Simulation summary

O-doped Ge (Fd-3m, 6.8×10²⁰ cm⁻³, 1.56 at.% substitutional O), periodic array of neutral dopants, at the undoped r2SCAN lattice, site symmetry mm2, no spin-orbit coupling, conduction band edge taken at L
functional: TASK on r²SCAN geometries
remark: not checked against measurements; another form is close in energy, and other methods may prefer it; its carriers are neither clearly free nor bound
shift of the conduction band edge on doping (aligned at the host's cores): 0.059 eV
spectral weight kept by the conduction band edge: 85 %
share of the conduction band edge on O: 0.4 %

m-HfO2(-111) bearing 2.3 nm⁻² terminal and 2.3 nm⁻² bridging OH, then dosed with 6.1 nm⁻² HCl, recoil ejection of HCl from the surface, non-covalently held HCl with Cl on top, kicked as one body along the outward normal with 0.3374 eV, 1.31 nm² cell, 0 K, one trajectory
functional: r²SCAN molecular dynamics
largest displacement in the slab (as the HCl comes clear): 0.32 Å

N diffusion into the Si/Ti-terminated TiSi(210) surface, axes b < c < a, the most weakly bound atom of an adsorbed layer of 10.3 N atoms/nm² (10 per cell), with the others left on the surface, from its most stable site up to 2.15 Å deep to that 2.15 to 4.3 Å deep
functional: r²SCAN+rVV10 on rescaled rev-vdW-DF2 geometries
remark: not checked against measurements; the layer reconstructs the surface, and other reconstructions may be lower
overall barrier (without zero-point energy): 2.10 eV

pristine Cu(110), ordered monolayer of the thiol C4H10S (R-SH → RS* + ½ H2, R = butyl), grafting density 5.58 molecules/nm², 1 per simulation cell
functional: optB88-vdW on rev-vdW-DF2 geometries
remark: this kind of calculation missed its lab check; without the metal adatoms that real thiolates bind; such changes were mostly too negative; noisy by about 0.05 eV; a thicker slab binds a little more weakly
change in work function on coating: -0.68 eV

HfC [No. 225], Mn diffusing interstitially
functional: optB86b-vdW on r²SCAN geometries
magnetic moment of Mn (at the transition state): 0 μB

Ga2O3 (amorphous), O atom (bonded to 3 Ga; 3.44 Å from the defect) at an O vacancy (charge 0; the missing O was bonded to 3 Ga; nearest metals Ga at 1.6 Å, Ga at 1.7 Å, Ga at 1.8 Å, Ga at 3.2 Å and Ga at 3.4 Å)
functional: LAK on r²SCAN geometries
remark: such values missed their lab check; a learned potential made the glass
quadrupole coupling C_Q of ¹⁷O: 4.40 MHz

bilayer of WSiGeN4 (N-Si-N-W-N-Ge-N from the bottom) in AbBcBbA BaAcAaB stacking, atomic planes listed from the bottom, A/B/C for anions and a/b/c for cations
functional: r²SCAN+rVV10
remark: not checked against measurements
valence band maximum relative to the vacuum above (at Γ): -5.549 eV
share of the valence band maximum on layer 1 from the bottom: 2 %
share of the valence band maximum on layer 2 from the bottom: 98 %
conduction band minimum relative to the vacuum above (at K): -4.319 eV
share of the conduction band minimum on layer 1 from the bottom: 100 %
share of the conduction band minimum on layer 2 from the bottom: 0.00 %

cleavage of SiHCl3* into SiHCl2* + Cl* on a Mo3Si(110) slab terminated by Si and pre-covered by 3.7 PF3 per nm², slab area 1.35 × 10⁻¹⁴ cm² per cell
functional: rev-vdW-DF2
remark: a lower path, on which other bonds change too, may exist
Cl-Si distance in the transition state (breaking bond): 2.28 Å
magnitude of the transition state's imaginary frequency (rigid slab): 78 cm-1
net Bader charge on the adsorbate in the transition state: -0.24 e
zero-point correction to the forward barrier: -0.03 eV

α-Al2O3 [No. 167], Ag interstitial defect, charge 0, spin 1/2, about C3 symmetry, nucleus: Ag with 2 Al at 2.17 to 2.41 Å and 6 O at 2.22 to 2.27 Å, part of the defect, 2.17 Å from the atom with the most spin
functional: r²SCAN on HSE06 geometries
remark: transition-metal guests' couplings missed their lab check; this charge is never the stable one
axial ¹⁰⁷Ag hyperfine coupling b (A∥ = a + 2b): -21.4 MHz

amorphous SiO2 surface carrying 4.1 × 10¹⁴ OH/cm², band of the O-H stretch of OH bonded to Hf and Si (one mode per cell) at the reacting site before the step O-H* + O-Hf(OMe)3* → (O)2Hf(OMe)2* + MeOH (earlier: Hf(OMe)4 monomer binds at O-H and loses OMe as MeOH), computational cell 1.5 nm² in area
functional: GGA-PBEsol
remark: not checked against measurements; one small patch, and a learned potential made the glass; rough, from few k-points
infrared intensity (per cell, summed over both in-plane directions): 140 km/mol

hydroxylated wurtzite ZnO(0001) (5.6 bridging OH/nm²), surface O atom (bonded to H and Zn, and to Sn of the adsorbate; accepting an H bond from O, donating an H bond to O; 0.7 Å above the adsorbate-free surface's top heavy atom) beside the adsorbed product of the step O-Sn(iPr)(NMe2)2* + H2O → O-Sn(iPr)(NMe2)(OH)* + HNMe2 (earlier: Sn(iPr)(NMe2)3 binds at O-H and loses NMe2 as HNMe2), 0.92 nm⁻² coverage
functional: r²SCAN ΔSCF on r²SCAN+rVV10 geometries
remark: its lab check passed, but had no case like this; the slab has an unscreened polarization field; the slab's own field lowers the top's lines by roughly 0.2 eV against the substrate's; the product may have lower forms
core-level O 1s binding energy (from the vacuum level of the adsorbate-free surface, calibrated to one measured line): 534.20 eV
core-level O 1s binding-energy shift (relative to the substrate's own line): 0.93 eV
initial-state part of the O 1s shift (relative to the substrate's own line): 0.01 eV

solid Zr(C15H39N4Si3)(Me) (C15H39N4Si3 has SMILES C[Si](C)(C)[N-]CCN(CC[N-][Si](C)(C)C)CC[N-][Si](C)(C)C), molecular crystal, orthorhombic, Pbca, Z = 8
functional: rev-vdW-DF2
mean Zr-N bond length: 2.211 Å
mean Zr-C bond length: 2.309 Å
shortest intermolecular H-H contact: 2.16 Å
shortest intermolecular C-H contact: 2.78 Å
shortest intermolecular C-C contact: 3.53 Å

pristine Co(0001), ordered monolayer of the alkyne C20H38 (R-C≡CH → RCC* + ½ H2, R = octadecyl), grafting density 5.44 molecules/nm², 2 per simulation cell
functional: r²SCAN+rVV10 on rev-vdW-DF2 geometries
remark: not checked against measurements
reaction energy per molecule (from the uncoated surface and the gas, negative if favourable): -3.24 eV
work function of the uncoated surface: 5.12 eV

H-passivated Ge(100)-(2×1), each dimer atom bonded to one H, reaction Ge-H* + Si2Cl6 → Ge-Si(SiCl3)Cl2* + HCl (ligand exchange on a hydrogen-ended surface; SiCl3 = trichlorosilyl), slab model with a 1.28 nm² lateral cell
functional: transition-state theory on HSE06-D3(BJ)//r²SCAN+rVV10
remark: not checked against measurements
log10 of the rate of crossing the barrier in s⁻¹ (from the gas at 1 Torr, per free site, 100 °C): -12.2
log10 of the rate of crossing the barrier in s⁻¹ (from the gas at 1 Torr, per free site, 200 °C): -9.4
log10 of the rate of crossing the barrier in s⁻¹ (from the gas at 1 Torr, per free site, 300 °C): -7.6
log10 of the rate of crossing the barrier in s⁻¹ (from the gas at 1 Torr, per free site, 400 °C): -6.2
log10 of the rate constant of crossing the barrier in s⁻¹ (from the adsorbed state, 100 °C): -8.8
log10 of the rate constant of crossing the barrier in s⁻¹ (from the adsorbed state, 200 °C): -4.1

gaseous MoCpCl(CO), name: carbonylchloro(cyclopentadienyl)molybdenum
functional: CCSD(T)//ωB97X-D3(BJ)
remark: not checked against measurements
vertical ionization energy: 7.34 eV
adiabatic electron affinity: 1.63 eV
anion vertical detachment energy: 1.98 eV

ZrN [Fm-3m], in biaxial tension in (100), equal strains in the plane, free along its normal
functional: r²SCAN
lowest phonon frequency (over a small supercell's wavevectors without the translations, negative if imaginary, at 8% biaxial strain): -0.23 THz

GaN(0001) with F at three quarters of a monolayer relative to the top Ga layer, reaction Ga* + F* + Si(CH3)3(OCH3)(g) → Ga(OCH3)* + SiF(CH3)3(g) at a top Ga atom (originally bonded to 3 N and 3 F), periodic surface cell, 1.40 nm² in area
functional: r²SCAN+rVV10
remark: not checked against measurements; the polar slab has an unscreened field
reaction energy of the ligand's uptake: -0.79 eV

Pca2₁ ZrO2 with 6.25% Al on cation sites and 3.12% Cl on anion sites, at zero stress, single quasirandom Zr30Al2O62Cl2 supercell without domain walls, tensor axes: 1 long axis, 3 along P (P = 0 in fluorite)
functional: LDA
remark: not checked against measurements
elastic constant C11: 338 GPa
elastic constant C22: 371 GPa
elastic constant C33: 364 GPa
elastic constant C23: 125 GPa
elastic constant C13: 102 GPa
elastic constant C12: 137 GPa

Sn at the Σ7 (0001) twist GB in hcp Ru, solute swapped for a Ru atom 3.2 Å from the plane of the boundary, one per 1.33 nm² of boundary area
functional: r²SCAN
remark: this method missed its lab check
segregation energy from a substitutional site in bulk Ru (negative if bound): 0.17 eV

an extra Ir atom in amorphous SiOCN with 11% H, charge +3, Fermi level at mid-gap, mean over cells' lowest sites
functional: r²SCAN+rVV10 on r²SCAN geometries
remark: not checked against measurements; the glass is a bond-switching model; charge or spin leaves the guest in some cells
solution energy (against bulk Ir): 9.31 eV
solution energy (against a free Ir atom): 1.74 eV

TaB2 [No. 191], Zn on the Ta site
functional: RPBE on r²SCAN geometries
remark: not checked against measurements
solution energy (against bulk Zn and bulk Ta): 2.63 eV

gas-phase reaction Nb(NH2)2Cl3 + NH3 → Nb(NH2)3Cl2 + HCl
functional: PW6B95-D3(BJ)//ωB97X-D3(BJ)
remark: the same calculation in ωB97M-V missed its lab check on activation energies; the saddle lies below the separated products
activation enthalpy at 298 K (from separated reactants, singlet path): 35.0 kJ/mol

the reaction Ni(CH2CHCH2)2* → Ni(CH2CHCH2)(CH2CHCH)* + H* on Ni/Si-terminated NiSi(111) precovered with 2.6 Si per nm², 1.16 nm² cell
functional: r²SCAN+rVV10//rev-vdW-DF2
remark: the same calculation in rev-vdW-DF2 missed its lab check on clean surfaces' barriers; the barrier may be too low, as DFT didn't follow the whole path; it binds differently on the clean surface
energy of the transition state less that on the clean surface, both relative to the gas: 1.73 eV

freestanding (101)-oriented tetragonal Hf0.5Zr0.5O2 (P42/nmc) thin film with a thickness of 3 cation layers, indexing cell 3.6 × 3.6 × 5.2 Å, Hf–Zr alternating-plane order, in-plane strain relaxed, as-cut areas, bare faces
functional: r²SCAN+rVV10
remark: not checked against measurements; the k-mesh can miss a band edge
ionisation energy (face with the higher vacuum level): 7.45 eV
ionisation energy (face with the lower vacuum level): 7.42 eV
electron affinity (face with the higher vacuum level): 2.96 eV
electron affinity (face with the lower vacuum level): 2.93 eV